Calculated properties

an isolated pair of neutral Li and B atoms, lowest electronic state found, head-on collision, by centre-of-mass energy by scalar-relativistic MP2 (remark: not checked against measurements) → turning-point distance for a collision energy of 1000 eV 0.1211 Å, turning-point distance for a collision energy of 3000 eV 0.0539 Å
O–Pd pair (neutral atoms, isolated), lowest state found, head-on (180° c.m. scattering), c.m. energies by scalar-relativistic MP2 (remark: not checked against measurements) → turning-point distance for a collision energy of 1000 eV 0.4508 Å
Mn–Ba pair (neutral atoms, isolated), lowest state found, head-on (180° c.m. scattering), c.m. energies by scalar-relativistic MP2 (remark: not checked against measurements; less sure, as one determinant describes the pair poorly; far from CCSD(T), as second order isn't enough) → turning-point distance for a collision energy of 10 eV 1.561 Å
Ni–As pair (neutral atoms, isolated), lowest state found, head-on (180° c.m. scattering), c.m. energies by scalar-relativistic Hartree-Fock (remark: not checked against measurements) → turning-point distance for a collision energy of 3000 eV 0.3925 Å